Q: What does GGA-PBEsol give for RbMgSb in P4/nmm, no. 129?
A: The bulk modulus B is 22 GPa.

Q: What does PET-OMAD-S (machine-learned potential) give for Sc2CuGe3 in P-6m2, no. 187?
A: The bulk modulus B is 75 GPa.

Task: estimate the GGA-PBEsol result for TaCo5 in C2/m, no. 12.
Answer: bulk modulus B 240 GPa

Q: What does vdW-DF2 give for B4N3P in Amm2, no. 38?
A: The bulk modulus B is 250 GPa.

Q: What does GGA-PBEsol give for Heusler Co2FeIn?
A: The bulk modulus B is 185 GPa.

Q: What does EAM (force field) give for TaMoFe4 in P-3m1, no. 164?
A: The bulk modulus B is 216 GPa.

Task: estimate the PET-OMat-S (machine-learned potential) result for CoS2O7 in P-1, no. 2.
Answer: bulk modulus B 38 GPa

Task: estimate the GGA-PBEsol result for Gd2O3 in P63/mmc, no. 194.
Answer: bulk modulus B 136 GPa
When Gd2O3 (C-type cubic, Ia-3) is measured, the bulk modulus is 118 GPa (Birch-Murnaghan fit with B0' = 13.9, high-pressure XRD).

Q: What does PET-OMat-S (machine-learned potential) give for WRu6Ti5 in Cmmm (on the lattice of WRu6Al5)?
A: The bulk modulus B is 286 GPa.

Task: estimate the SevenNet-0 (machine-learned potential) result for SrCdCu4O6 in Pmm2, no. 25.
Answer: bulk modulus B 75 GPa

Task: estimate the PET-MAD-S 1.6 (machine-learned potential) result for Sc4PAsBi2 in Imma (C2/m order with 62% unlike pairs).
Answer: bulk modulus B 73 GPa

Q: What does MACE-MPA-0 (machine-learned potential) give for ScZrP2 in R-3m, no. 166?
A: The bulk modulus B is 109 GPa.

Task: estimate the GGA-PBEsol result for V4PbC2As in P-6m2, no. 187.
Answer: bulk modulus B 177 GPa

Task: estimate the MACE-MPA-0 (machine-learned potential) result for NaBaTiBiO6 in F-43m, no. 216.
Answer: bulk modulus B 127 GPa

Task: estimate the GGA-PBEsol result for Cd4ZnSeTe4 in I-4m2, no. 119.
Answer: bulk modulus B 45 GPa

Q: What does PET-OMat-S (machine-learned potential) give for Zr4PdSi4 in C2/m, no. 12?
A: The bulk modulus B is 141 GPa.